Simulation summary

Compound	Symmetry	Theory	Heat of formation [eV per atom]
In2SnSe4	Cc	r2SCAN+rVV10	-0.59